Crystal; Space group; Case; Method; Remark; Result; lab value
Li4CaBi2; R-3m, No. 166; -; r²SCAN shifted to the HSE06 gap; -; "refractive index at long wavelengths 3.16; electronic permittivity 9.98; refractive index at 589 nm 4.33; birefringence at long wavelengths 0.064; birefringence at 589 nm 0.268; onset of direct absorption at 1 per μm 1.58 eV"; -
CuGaCr4S8; F-43m; -; DFT-r2SCAN; -; "band centre from the valence band top (filled shells, Cr 3d) -2.29 eV; electrons per atom (filled shells, S 3p) 4.7; band centre from the valence band top (filled shells, S 3p) -3.38 eV"; -
HfCu2Zn10; Fmmm, No. 69; -; DFT-r2SCAN; -; "absorption of a small sphere in water (400 to 700 nm) 13 μm²/μm³; absorption of a small sphere in water (700 to 1350 nm) 4.3 μm²/μm³"; -
Sr7Ca; P-6m2, No. 187; -; DFT-r2SCAN; -; "plasma frequency 1.21 eV; rms Fermi velocity 2.74 ×10⁵ m/s; resistivity times mean free path 105 ×10⁻¹⁶ Ω m²; lowest plasma frequency 0.95 eV; highest plasma frequency 1.61 eV; resistivity times mean free path along best axis 60.6 ×10⁻¹⁶ Ω m²"; -
HfGa2Al; I4/mmm, No. 139; -; DFT-r2SCAN; -; "plasma frequency 5.30 eV; rms Fermi velocity 8.31 ×10⁵ m/s; resistivity times mean free path 15.2 ×10⁻¹⁶ Ω m²; lowest plasma frequency 5.13 eV; highest plasma frequency 5.38 eV; resistivity times mean free path along best axis 14.9 ×10⁻¹⁶ Ω m²"; -
Ca2PdSn8; P4/mmm, No. 123; -; DFT-r2SCAN; -; "shear modulus 19.8 GPa; Young's modulus 53.1 GPa; Poisson ratio 0.34; density 6.68 g/cm³; hydrostatic bulk modulus 55.0 GPa; universal anisotropy index 0.08"; -
LiNbO3-type ZnTiO3; R3c; -; DFT-r2SCAN; -; "shear modulus 78.6 GPa; Young's modulus 208 GPa; Poisson ratio 0.32; density 5.22 g/cm³; hydrostatic bulk modulus 192 GPa; universal anisotropy index 0.24"; ZnTiO3 (R-3): density = 5.12 g/cm³ (298 K)
Sr3(BO3)2; C2/m; -; DFT-r2SCAN; -; "electron density of states mass 0.60 m_e; effective density of conduction states at 300 K 1.2e+19 per cm³; distance to the next conduction band 1.39 eV; hole mass 1.8 m_e; hole density of states mass 2.6 m_e; effective density of valence states at 300 K 1e+20 per cm³"; -
La5Bi2O12; C2/m, No. 12; -; DFT-r2SCAN; -; "interband ε2 (3 eV) 1.1; interband ε2 (5 eV) 0.71"; -
YMgAu; P-62m, No. 189; -; DFT-r2SCAN; -; "absorption of a small sphere in water (400 to 700 nm) 23 μm²/μm³; absorption of a small sphere in water (700 to 1350 nm) 6.0 μm²/μm³"; -
Sr2Pt4SnAs3; P-4m2, No. 115; -; DFT-r2SCAN; -; "width of hyperbolic range 0.00 eV; mean interband ε2 from 800 to 2500 nm 28"; -
LaMgRh2Si2; P-3m1, No. 164; -; DFT-r2SCAN; -; bulk modulus 115 GPa; -
La2MnAl3; R-3m, No. 166; -; DFT-r2SCAN; -; "interband ε2 (0.5 eV) 55; interband ε2 (0.75 eV) 54; interband ε2 (1 eV) 51; interband ε2 (1.25 eV) 38; interband ε2 (1.5 eV) 33; interband ε2 (2 eV) 23"; -
MgZn2IrO6; R3; -; DFT-r2SCAN; -; formation energy -1.5 eV per atom; -
SrUMoO6; C2/c, No. 15; -; DFT-HSE06; -; computed least direct gap 1.85 eV; -
FeGa2Cl6; C2/c, No. 15; -; r²SCAN+U+rVV10; -; band centre from the valence band top (filled shells, Cl 3p) -3.16 eV; -
AgC4O2Br2; P21/c, No. 14; -; r²SCAN+rVV10; -; "electron mass (at 16° from the normal to the bc plane) 0.74 m_e; electron mass (at 16° from c) 2.2 m_e; electron mass (along b) 2.8 m_e"; -
CrNiPt2; I4/mmm, No. 139; -; DFT-r2SCAN; -; net magnetic moment 0.0 μB per atom; -
MnGa2Al6; P-62m, No. 189; -; DFT-r2SCAN; -; "mean Bader basin volume (Mn) 19.7 Å³; mean Bader basin volume (Ga) 23.1 Å³; mean Bader basin volume (Al) 12.4 Å³"; -
CaNi2TeO6; R3; -; r²SCAN+U shifted to the HSE06 gap; -; "refractive index at 589 nm (across c) 2.01; refractive index at 589 nm (along c) 1.99"; -
Sc5GaSb3; Pnma, No. 62; -; DFT-r2SCAN; -; net magnetic moment 0.1 μB per atom; -
Hf2PdH2; I4/mmm, No. 139; -; DFT-r2SCAN; metallic, and in good metals electrons carry most of the heat; "bulk over shear modulus 4.62; longitudinal sound speed 4.00 km/s; transverse sound speed 1.64 km/s; mean sound speed 1.85 km/s; Debye temperature 238 K; minimum lattice thermal conductivity 0.75 W/(m K)"; -
Ga2Sn; P63/mmc, No. 194; 119Sn Mössbauer spectrum; DFT-r2SCAN; -; "isomer shift against CaSnO3 or SnO2 (Sn) 3.06 mm/s; quadrupole splitting (Sn) 0.07 mm/s"; -
Mg2PdF8; C2/m, No. 12; -; DFT-r2SCAN; -; "elastic constant (C44) 31.7 GPa; elastic constant (C55) 18.9 GPa; elastic constant (C66) 23.2 GPa; elastic constant (C15) 12.2 GPa; elastic constant (C25) -6.0 GPa; elastic constant (C35) -3.0 GPa"; -
KCu2H3P2O8F2; C2/m, No. 12; -; r²SCAN+U; -; "field gradient Vzz (K) -2.12 ×10²¹ V/m²; field gradient's asymmetry (K) 0.61; quadrupole coupling size (K) 3.10 MHz; highest NQR line (K) 1.64 MHz; field gradient Vzz (Cu) -20.9 ×10²¹ V/m²; field gradient's asymmetry (Cu) 0.21"; -
K2U2MoO10; P21/c, No. 14; -; DFT-r2SCAN; -; "energy above hull 0.0 meV/atom; cohesive energy 5.95 eV/atom; density 5.13 g/cm³; formation energy with spin-orbit coupling -2.856 eV/atom"; -
Sc3Rh2Ga3Ge; P-62m, No. 189; -; DFT-r2SCAN; -; formation energy -0.8 eV per atom; -
Mo12Ga2AlSi; Pmmm, No. 47; -; DFT-r2SCAN; -; "electrons per atom (filled shells, Mo 4d) 5.3; band centre from the Fermi level (filled shells, Mo 4d) -2.82 eV; electrons per atom (filled shells, Ga 4s) 1.0; band centre from the Fermi level (filled shells, Ga 4s) -7.84 eV; electrons per atom (filled shells, Ga 4p) 2.3; band centre from the Fermi level (filled shells, Ga 4p) -3.50 eV"; -
RbBeCl3; C2/m; -; r²SCAN+rVV10; -; "mean Bader basin volume (Rb) 27.2 Å³; mean Bader basin volume (Be) 1.8 Å³; mean Bader basin volume (Cl) 31.9 Å³"; -
Ni2ScSbO6; R3, No. 146; -; r²SCAN+U; -; bulk modulus 191 GPa; -
Gd2Hf2O5S2; I4/mmm, No. 139; -; DFT-r2SCAN; -; electron mass (in the ab plane) 0.76 m_e; -
Fe3Rh4Sn; P4/mmm, No. 123; -; DFT-r2SCAN; -; "nearest neighbours (Fe–Rh) 2.60 Å; nearest neighbours (Rh–Sn) 2.70 Å"; -